Calculated properties

| Crystal | Space group | Method | Result |
|---|---|---|---|
| Zr2Co2Ag | P4/mbm | PBEsol | elastic stiffness c33 189.4 GPa; elastic stiffness c44 63.65 GPa; νH 0.345; polycrystalline longitudinal sound velocity 5.117 km s⁻¹; shear sound speed (polycrystalline) 2.491 km s⁻¹; Debye characteristic temperature from elastic data 332.2 K |
| IrPtNi4Al6 | I4mm | PBEsol | elastic stiffness c33 238.0 GPa; elastic stiffness c44 123.3 GPa; νH 0.348; polycrystalline longitudinal sound velocity 5.613 km s⁻¹; shear sound speed (polycrystalline) 2.709 km s⁻¹; Debye characteristic temperature from elastic data 390.3 K |
| Ba6MgCu | I4/mmm | r²SCAN | elastic stiffness c33 19.90 GPa; elastic stiffness c44 7.05 GPa; νH 0.236; polycrystalline longitudinal sound velocity 2.377 km s⁻¹; shear sound speed (polycrystalline) 1.398 km s⁻¹; Debye characteristic temperature from elastic data 124.8 K |
| Ca2Al2Te5 | P-3m1 | HSE06+D3 | elastic stiffness c33 29.49 GPa; elastic stiffness c44 7.84 GPa; νH 0.270 |